Simulation summary

HSE gives Cs₂ZnAlAs₂I (space group I4̄m2) a calculated Eg^dir of 1.01 eV.
r²SCAN gives Mg₄Ti₅N₉ (space group C2/m) a resistivity × mean free path (ρλ) of 31.3 10⁻¹⁶ Ω m², a ρλ along the best axis of 20.1 10⁻¹⁶ Ω m², a worst-axis ρλ product of 47.8 10⁻¹⁶ Ω m² and a charge-current spin polarization Pj (majority spin positive) of 0.00 %.
r²SCAN predicts that Hf₃GeO₈ (space group I4̄2m) has a largest squared coupling factor of the longitudinal thickness mode of 8.9 %, a maximum longitudinal piezoelectric coefficient d33 of 65.3 pC/N, a highest longitudinal piezoelectric stress constant of 2.36 C/m2, a largest thin-film transverse piezoelectric coefficient e31,f of 6.24 C/m2, a maximum piezoelectric voltage constant g33 of 149.4 mV m/N and a maximum energy harvesting figure of merit e31,f²/ε of 105.5 GPa.
r²SCAN+rVV10 gives CoSn₃F₃ (space group R3m) a magnetization M of 0.00 μB/atom.
optB86b-vdW gives Mg₅In (space group Cmcm) a V/N of 22.8 Å3/atom.
r²SCAN predicts that Co2ZnGa (space group I4/mmm) has a magnetization M of 0.00 μB/atom.
HSE gives PdSeS (space group P2₁2₁2₁) a calculated energy gap of 0.81 eV. In the lab, PdSeS (PdS2 type) shows a band gap of 0.65 eV.
r²SCAN+rVV10 gives LuPtP (space group F4̄3m) an E_f of -1.07 eV/atom.
r²SCAN+rVV10 predicts that AlSi₄C₄N (space group Pmn2₁) has an incompressibility of 226 GPa.
r²SCAN with the gap of HSE06, with independent particles predicts that LiTaIrGa (space group F4̄3m) has a largest principal refractive index at 1550 nm of 4.19.
r²SCAN+rVV10 gives ScGe₂SbTe₆ (space group R3) an incompressibility of 26 GPa.
r²SCAN gives the (100) surface of Y₈Pt₈O₂₇ (space group P4̄m2) an E_surf of 1.18 J/m2.